{"formula": "low-density a-InGaZnO₄ model with ρ = 5.24 g·cm⁻³", "case": "In atom (bonded to 5 O; 3.72 Å from the defect) at interstitial H (charge -1; as H on metal; nearest metals In at 1.8 Å, In at 2.9 Å, Zn at 3.3 Å, In at 3.4 Å and Zn at 3.5 Å)", "xc": "LAK on r2SCAN geometries", "remark": "such values missed their lab check, which had only other elements; a learned potential made the glass; usually not the lowest form at this charge", "¹¹⁵In NQCC (C_Q) [MHz]": 202}
{"formula": "glassy In₂O₃", "case": "In atom (bonded to 5 O; 3.93 Å from the defect) at an O vacancy (charge 0; the missing O was bonded to 4 In; nearest metals In at 1.6 Å, In at 1.8 Å, In at 2.2 Å, In at 2.5 Å and In at 3.6 Å)", "xc": "HSE06 on r2SCAN geometries", "remark": "such values missed their lab check, which had only other elements; a learned potential made the glass", "¹¹⁵In NQCC (C_Q) [MHz]": 333}
{"formula": "amorphous In-Ga mixed oxide with a molar In-to-Ga ratio of 3:1", "case": "In atom (bonded to 5 O at 2.12 to 2.34 Å), non-defective cell, melt-quench realization 3", "xc": "HSE06 on r2SCAN geometries", "remark": "such values missed their lab check, which had only other elements; a learned potential made the glass", "¹¹⁵In NQCC (C_Q) [MHz]": -187}
{"formula": "In-Ga-Zn oxide (amorphous, 5:1:3 metal atomic ratio)", "case": "In atom (with a share of the trapped electrons; neighbours O at 2.12, 2.23, 2.25, 2.25 and 2.29 Å; nearest metal Zn at 3.07 Å; 2.61 Å from the defect) at interstitial H (charge -1; as a hydroxyl; nearest metals In at 2.5 Å, In at 2.6 Å, In at 2.6 Å, In at 2.7 Å and Zn at 3.4 Å)", "xc": "HSE06 on r2SCAN geometries", "remark": "such values missed their lab check, which had only other elements; a learned potential made the glass; it may ionize in a larger cell; metals trap two of the electrons, and in HSE06 such forms are almost never as stable as charge +1; includes a lasting rearrangement of the glass; the sign means little, as η is near 1", "¹¹⁵In NQCC (C_Q) [MHz]": 132, "asymmetry ηQ of the quadrupole coupling tensor": 0.89}
{"formula": "amorphous In-Zn mixed oxide with a molar In-to-Zn ratio of 5:1", "case": "In atom (bonded to 5 O; to 6 O without the defect; 2.45 Å from the defect) at an O vacancy (charge 0; the missing O was bonded to 3 In; nearest metals In at 1.9 Å, In at 2.5 Å, In at 2.5 Å, In at 3.1 Å and In at 3.3 Å)", "xc": "r2SCAN meta-GGA", "remark": "such values missed their lab check, which had only other elements; a learned potential made the glass; it may ionize in a larger cell", "¹¹⁵In NQCC (C_Q) [MHz]": -232, "asymmetry ηQ of the quadrupole coupling tensor": 0.13}
{"formula": "amorphous In-Ga mixed oxide with a molar In-to-Ga ratio of 2:1", "case": "In atom (bonded to 5 O; 3.72 Å from the defect) at interstitial H (charge -1; as H on metal; nearest metals In at 1.8 Å, In at 2.2 Å, In at 2.5 Å, In at 3.0 Å and In at 3.2 Å)", "xc": "LAK on r2SCAN geometries", "remark": "such values missed their lab check, which had only other elements; a learned potential made the glass; usually not the lowest form at this charge; includes a lasting rearrangement of the glass", "¹¹⁵In NQCC (C_Q) [MHz]": -208}